rev-vdW-DF2 run on rucklidgeite (PbBi2Te4) (R-3m), sheet, 2 layers finished: E_vac − E_CBM = 4.61 eV
GGA-PBE run on gallium niobate(010) slab (Cmmm, no. 65), 13.4 Å thick layer finished: E_vac − E_CBM = 5.45 eV